DFT results

With DFT-PBEsol, we obtain for Ga₆P₃As₂Sb (#115) a bulk modulus B_0 of 73 GPa.
Calculations on LaIrGa₃ (#107) with DFT-PBEsol yield a bulk modulus B_0 of 100 GPa.
Calculations on Ru5Ni (P4/mmm) with DFT-HSE06 yield a bulk modulus B_0 of 326 GPa.
Calculations on KLiSO₄ (#216) with SevenNet-0 (machine-learned potential) yield a bulk modulus B_0 of 39 GPa.
Calculations on CaPdAu₄ (#216) with PET-OMAD-S (machine-learned potential) yield a bulk modulus B_0 of 125 GPa.
Calculations on BaAg₂PtAu (#107) with MACE-MPA-0 (machine-learned potential) yield a bulk modulus B_0 of 59 GPa.
With PET-OMAD-S (machine-learned potential), we obtain for Al₆P₄AsSb (#156) a bulk modulus B_0 of 73 GPa.
With PET-OMat-S (machine-learned potential), we obtain for Zr2PtNiGe2 (P-4m2) a bulk modulus B_0 of 140 GPa.
With SevenNet-l3i5 (machine-learned potential), we obtain for LuInAl₂O₆ (#164) a bulk modulus B_0 of 178 GPa.
With DFT-PBEsol, we obtain for ZrTaAlC (#8) a bulk modulus B_0 of 165 GPa.
Calculations on Ga₂AlN₂Sb (#8) with PET-OMAD-S (machine-learned potential) yield a bulk modulus B_0 of 92 GPa.
Calculations on La₄Pt₂Cu₅Ag (#42) with PET-OMat-S (machine-learned potential) yield a bulk modulus B_0 of 73 GPa.
With PET-OMat-S+D3(BJ) (machine-learned potential), we obtain for Sn₇GeAs₈Se₈ (#3) a bulk modulus B_0 of 25 GPa.
With MACE-MPA-0 (machine-learned potential), we obtain for Ti₃WIr₂ (#123) (remark: doubtful: the cell is unstable against strain in DFT) a bulk modulus B_0 of 206 GPa.
Calculations on Ba2MgCd3Ge4 (C222) with PET-OMat-S (machine-learned potential) yield a bulk modulus B_0 of 41 GPa.
With DFT-PBEsol, we obtain for SnGe₃Si₈ (#156) a bulk modulus B_0 of 80 GPa.
With DFT-PBEsol, we obtain for BaPdTe (#187) a bulk modulus B_0 of 58 GPa.
With DFT-PBEsol, we obtain for MgY₄Ga₃ (#123) a bulk modulus B_0 of 64 GPa.
With PET-OMat-S (machine-learned potential), we obtain for ZrTiNi₆ (#65) a bulk modulus B_0 of 176 GPa.
With DFT-PBEsol, we obtain for VRuSb (#216) (on the lattice of VFeSb) a bulk modulus B_0 of 310 GPa.
Calculations on Ba₅CaSr₃Mg₃ (#35) with PET-MAD-S 1.6 (machine-learned potential) yield a bulk modulus B_0 of 11 GPa.
Calculations on CsRbLi4P2 (Pmm2) with DFT-PBEsol yield a bulk modulus B_0 of 22 GPa.
Calculations on CaAg₄Au (#160) with DFT-PBEsol yield a bulk modulus B_0 of 93 GPa.
With DFT-PBEsol, we obtain for Sc₂RhZn (#123) a bulk modulus B_0 of 110 GPa.
Calculations on BaAgN₂ (#123) with DFT-PBEsol yield a bulk modulus B_0 of 84 GPa.
With PET-MAD-S 1.6 (machine-learned potential), we obtain for Cu₂InBTe₃Se (#1) a bulk modulus B_0 of 59 GPa.
Calculations on MgAg4P2 (P42/mnm) with DFT-PBEsol yield a bulk modulus B_0 of 92 GPa.
With MACE-MPA-0 (machine-learned potential), we obtain for Sr3MgCo2O6 (C2) (remark: not the ground state) a bulk modulus B_0 of 79 GPa.
Calculations on GaAl₂BN₄ (#156) with DFT-PBEsol yield a bulk modulus B_0 of 218 GPa.
With PET-MAD-S 1.6 (machine-learned potential), we obtain for PbTiF₆ (#225) a bulk modulus B_0 of 53 GPa.
Calculations on B₄As₃P (#215) with DFT-PBEsol yield a bulk modulus B_0 of 148 GPa.
Calculations on MgCdHgS₃ (#8) with PET-OMAD-S (machine-learned potential) yield a bulk modulus B_0 of 58 GPa.